Calculated properties

With r2SCAN+rVV10, we obtain for a W atom (bonded to 4 N, and to Ni of the surface) of intact adsorbed W(NtBu)2(NMe2)2 on bare (010) surface of NiSi (space group Pnma, b < a and b < c) (surface coverage 0.44 nm⁻²) (remark: the thin slab distorts; the surface is metastable, as it has a lower form; partly dissociated, with a bond stretched by over 18%) a minimum W–N bond length of 1.75 Å, a distance from W to its farthest bonded N neighbor of 2.34 Å, an adsorbate–surface W–Ni bond length of 2.53 Å and a height relative to the topmost heavy atom of the surface before adsorption of 1.9 Å.